formula; space group; method; average distance from Au to its 6 nearest neighbors [Å]; average distance from Co to its 6 nearest neighbors [Å]
Ni4CoAu2In3; Pm; r2SCAN; 2.634; 2.674